DFT results

a-O66.67Sn33.33, Mn_Sn, arithmetic mean over sites / DFT-r2SCAN (remark: the same calculation in HSE06 failed its lab check; a learned potential made the glass; only 2 of 6 sites gave a value) / E(-/2-) - E_VBM: 2.29 eV